Pd₂SnO₆ [C2/m], at 300 kelvin by r²SCAN+rVV10 => median heat-carrier speed in the least thermally conductive direction 1.3 km s⁻¹, median lifetime of phonons carrying heat along the worst-conducting direction 43 ps